DFT results

| compound | symmetry | case | method | computed E_g [eV] |
|---|---|---|---|---|
| tungsten molybdenum silicide WMo2Si6 | C222 | (001) face, thickness t = 13.2 Å | SCAN | 0.00 |
| titanium orthosilicate (TiSiO4) | Cmmm | - | HSEsol | 2.60 |